Task: estimate the HSE06 result for S on N's site next to a vacancy of Al in wurtzite AlN in P63mc (charge 0, spin 1, about Cs symmetry, nucleus: Al with 4 N at 1.87 to 1.89 Å, 1.88 Å from the atom with the most spin, mean of 2 alike) (remark: the isotropic part lacks core polarization).
Answer: isotropic ²⁷Al hyperfine coupling a -14.1 MHz and axial ²⁷Al hyperfine coupling b (A∥ = a + 2b) 0.65 MHz

Task: estimate the RPBE result for Cl diffusion along the Σ17 (530)[001] symmetric tilt grain boundary in bcc Mo (remark: the same calculation in r2SCAN missed its lab check).
Answer: segregation energy from its most stable site in bulk Mo (negative if bound) -1.76 eV